Compound & Symmetry & Method & Result \\
\hline
CaClO$_6$Rh & P312 & r2SCAN meta-GGA & orientationally averaged effective hole mass (harmonic average) 2.241 m0 \\
AlGa$_2$InO$_6$ & R$\bar{3}$ & HSE06 hybrid DFT & V/N 10.5 Å³/atom \\